compound & space group & functional & result \\
\hline
GaNaI4 & Pmn2_1 & r²SCAN+rVV10 & D_calc 4.16 g/cm^3; atomization energy per atom 2.51 eV per atom \\
NbTaN2Br2 & Pmm2 & r²SCAN+rVV10, for the best-conducting or the mean polarisation & ħω_p of the lowest plasmon (most conductive polarisation or polarisation average) 2.61 eV \\
Bi3Ni3Hf2 & Imm2 & r²SCAN with spin-orbit coupling & Fermi-surface-averaged spin splitting in r²SCAN 117 meV \\
SnCs2ICl3 & Cm & r²SCAN+rVV10 & magnetization M 0.00 μ_B/atom \\
Ba2H3Cl & P-3m1 & HSE06 & calculated Eg^dir 3.53 eV \\
ThNCl & P4/nmm & HSE06 & E_form -2.28 eV per atom \\
K3Ag3Sb2 & R-3m & r2SCAN & E_form -0.43 eV per atom \\
Te3SeO8 & P2_1 & r²SCAN+rVV10 & E_form -1.03 eV per atom \\
NiCrB2 & Amm2 & r2SCAN & calculated energy gap 0.00 eV \\
AuRaH2 & I4/mcm & r2SCAN & E_form -0.42 eV per atom \\
BiAsTe2Se & R3m & r²SCAN+rVV10 & magnetization M 0.00 μ_B/atom \\
strontium hydride bromide (SrHBr) & P4/nmm & r²SCAN+rVV10 & pressure derivative of the average refractive index (dn/dP) 13.32 10⁻³ per GPa; highest photoelastic stress coefficient 3.05 per TPa; largest longitudinal-mode acousto-optic figure of merit 9.98 10⁻¹⁵ s³/kg; Brillouin figure (n⁷p²/ρv)_max 156 10⁻⁹ m² s/kg \\
TiVP & Pnma & r²SCAN, from the Fermi surface & mean intraband plasma frequency 2.75 eV \\
RhRu3B6 & P-6m2 & time-dependent LDA & TDDFT principal electron energy-loss peak position 27.7 eV \\
PdK2Te2 & Immm & r²SCAN+rVV10 & static k value 10.2 \\
Bi2CuRh2Dy2 & P-4m2 & PBEsol & volume per atom 20.7 Å³/atom \\
PdBr2F & C2 & r²SCAN+rVV10 & magnetization M 0.00 μ_B/atom \\
YGe2 & Cmmm & r2SCAN & width of the energy window where the principal components of Re ε differ in sign 0.00 eV; C* 5; perceptual lightness L* 80; a* 2; CIELAB yellow-blue coordinate b* 5; minimum plasma frequency over polarization directions 2.93 eV \\
potassium trisulfide (K2S3) & Cmc2_1 & the Bethe-Salpeter equation (on r²SCAN's bands) & Eb^BSE (lowest singlet exciton) 0.850 eV; energy separation from S1 to the first bright excitonic state 717 meV; energy of the first non-dark singlet exciton relative to the lowest singlet 0.000 meV; exciton singlet–triplet splitting 446.2 meV \\
IrNaS2 & R3m & r2SCAN & E_form -0.83 eV per atom \\
NbSnS2 & P-6m2 & PBEsol & electrical resistivity at 300 K 25.1 μΩ-cm \\
SbI & C2/m & r2SCAN & calculated Kane energy EP of the lowest direct interband transition 1.39 eV \\
Al2ZnNb & I4/mmm & r2SCAN & E_form -0.40 eV per atom \\
AuRbS & Cmcm & r2SCAN & CBM effective mass 0.55 mₑ \\